Calculated properties

We ran r2SCAN+rVV10 on O-covered Pd(111) at a coverage of 3.8 O atoms/nm², starting from the clean surface (simulation cell with a 0.79 nm² cross-section parallel to the surface) (remark: from a provisional projection; its electronic state is in doubt; r2SCAN+rVV10's magnetism here may be an artefact) and found that its ICOHP_avg,before of retained Pd–Pd back bonds for surface Pd that ends up bonded to 1 added O is -0.91 eV and its mean ICOHP per intact Pd–Pd back bond in the modified surface, surface Pd carrying 1 added O is -0.81 eV.